Computed values

We ran r²SCAN shifted to the HSE06 gap on ScMoO₄Br (C2/m, monoclinic) and found that its threshold energy for direct absorption of 1 per micrometer is 3.69 eV, its calculated absorption onset relative to the band gap is 0.23 eV, its threshold energy for direct absorption of 10 per micrometer is 4.88 eV, its α at 589 nm (direct transitions only) is 0.00 per μm and its theoretical maximum power conversion efficiency of a 0.5 μm thick solar cell from direct absorption is 0.5 %.

When the 121Sb Mössbauer spectrum of CrMnRuSb (F-43m, cubic) is calculated with r²SCAN, the Sb isomer shift δ (vs. InSb) is 3.18 mm/s and the antimony nuclear quadrupole coupling e²Qq is 0.00 mm/s.

We ran r²SCAN on the 193Ir Mössbauer spectrum of AuIrSe₂ (R-3m, rhombohedral) and found that its Ir Mössbauer shift δ (w.r.t. Ir metal) is -0.58 mm/s.

We ran r²SCAN on AlCr₂S₄ (Fd-3m, cubic) and found that its stiffness coefficient c11 is 120 GPa, its stiffness coefficient c12 is 73.0 GPa and its stiffness coefficient c44 is 51.1 GPa.

When Nb₆RhPt₅ (Immm, orthorhombic) is calculated with r²SCAN, the CIELAB lightness L* is 84, the a* (CIELAB colour) is -1, the b* is 5 and the CIE 1976 a,b chroma is 5.

When Sr₃Ir₄Ga₄ (I-43m, cubic) is calculated with r²SCAN, the Fermi-level DOS projected onto Sr 4d orbitals (per eV per Sr atom) is 0.32, the Fermi-level DOS projected onto Ir 5d orbitals (per eV per Ir atom) is 0.57, the Fermi-level DOS projected onto Ga 4s orbitals (per eV per Ga atom) is 0.070 and the Fermi-level DOS projected onto Ga 4p orbitals (per eV per Ga atom) is 0.35.

When LaScPt2Si2 (P-3m1) is calculated with r²SCAN, the E_form is -1.25 eV atom⁻¹.

When CaRhBi (Pnma, orthorhombic) is calculated with r²SCAN, the modulus of elasticity in shear is 26.8 GPa, the Young's modulus of elasticity is 72.2 GPa, the Poisson ratio (ν) is 0.35, the crystal density is 8.43 g/cm^3, the bulk modulus (K) is 76.4 GPa and the AU is 0.39.

When Hf₆N (P-31m, trigonal) is calculated with r²SCAN, the N quadrupolar coupling constant CQ (absolute value) is 0.179 MHz and the highest-frequency N NQR line is 0.134 MHz.

When TiGaAl (Cmcm, orthorhombic) is calculated with r²SCAN, the mean Bader atomic volume of titanium is 11.7 Å3, the mean Bader atomic volume of gallium is 19.2 Å3 and the mean Bader atomic volume of aluminum is 16.6 Å3.

We ran r²SCAN on FeCoP₂ (Pmn2₁, orthorhombic) and found that its Vzz(Fe) is 1.70 ×10²¹ V/m², its Fe-site field-gradient asymmetry parameter is 0.89, its Vzz(Co) is 1.25 ×10²¹ V/m², its Co-site field-gradient asymmetry parameter is 0.72, its Co quadrupolar coupling constant CQ (absolute value) is 12.7 MHz and its highest-frequency Co NQR line is 2.57 MHz.

When CaSiTeO₆ (P312, trigonal) is calculated with r²SCAN, the B/G is 1.83, the longitudinal wave velocity is 7.02 km s⁻¹, the transverse wave speed cT is 3.95 km s⁻¹, the Debye sound velocity vD is 4.39 km s⁻¹, the Debye characteristic temperature is 574 K and the minimal lattice thermal conductivity (k_min) is 1.6 W/m·K.

When Hf₃Ge₂P (Immm, orthorhombic) is calculated with r²SCAN, the modulus of elasticity in shear is 76.2 GPa, the Young's modulus of elasticity is 192 GPa, the Poisson ratio (ν) is 0.26, the crystal density is 10.3 g/cm^3, the bulk modulus (K) is 132 GPa and the AU is 1.2.

We ran r²SCAN on Mn₂Pd₃CuIn₂ (R3m, rhombohedral) and found that its ⟨q_Bader⟩(Mn) is 0.81 e, its ⟨q_Bader⟩(Pd) is -0.77 e, its ⟨q_Bader⟩(Cu) is -0.28 e and its ⟨q_Bader⟩(In) is 0.48 e.

We ran r²SCAN on Heusler TbAu₂In and found that its free-carrier plasma frequency is 6.43 eV, its square root of the mean-square Fermi velocity is 9.41 ×10⁵ m/s and its resistivity–mean free path product (ρλ) is 11.8 ×10⁻¹⁶ Ω m².

When KPbVBr₆ (P-31c, trigonal) is calculated with r²SCAN+U+rVV10, the volume per atom is 33.6 Å^3/atom.

We ran r²SCAN on ZrMnGe (P4/nmm, tetragonal) and found that its mean Bader atomic volume of zirconium is 15.9 Å3, its mean Bader atomic volume of manganese is 13.5 Å3 and its mean Bader atomic volume of germanium is 23.0 Å3.

We ran r²SCAN on V₆Cr₅Ru (Immm, orthorhombic) and found that its Ru atomic magnetic moment μ(Ru) is 0.41 Bohr magnetons.

We ran r²SCAN on ScGe (Cmcm) and found that its Ge quadrupolar coupling constant CQ (absolute value) is 40.9 MHz and its highest-frequency Ge NQR line is 6.81 MHz.

When YIn4Br7 (C2/m) is calculated with r²SCAN+rVV10, the b-axis electron effective mass is 0.49 m0, the conduction-band effective mass at 2° from the c axis is 0.84 m0 and the me* (2° from a*) is 2.6 m0.

When HfTiPd4 (C2/m) is calculated with r²SCAN, the unscreened free-carrier plasma energy ħω_p is 4.41 eV, the minimum unscreened plasma energy over polarizations is 3.77 eV, the lowest bulk plasmon energy is 10.86 eV, the αs (opaque sample) is 49 %, the luminous transmittance of a 10 nm thick film is 27 % and the hyperbolic bandwidth is 0.00 eV.

When KLiSeO₃·2H₂O (P1, triclinic) is calculated with r²SCAN, the energy separation between the two highest valence bands is 0.55 eV.

When TiNi₆In (P4/mmm, tetragonal) is calculated with r²SCAN, the free-carrier plasma frequency is 3.03 eV, the square root of the mean-square Fermi velocity is 2.59 ×10⁵ m/s, the resistivity–mean free path product (ρλ) is 17.9 ×10⁻¹⁶ Ω m², the ħω_p,min is 2.72 eV, the Drude plasma energy (maximum over directions) is 3.17 eV and the resistivity scaling figure of merit ρλ for the best axis is 17.0 ×10⁻¹⁶ Ω m².

When SrNi3(CO3)4 (R32) is calculated with r²SCAN+U, the stiffness coefficient c11 is 231 GPa, the stiffness coefficient c12 is 126 GPa, the stiffness coefficient c13 is 80.6 GPa, the stiffness coefficient c33 is 136 GPa, the stiffness coefficient c44 is 39.3 GPa and the stiffness coefficient c14 is 22.5 GPa.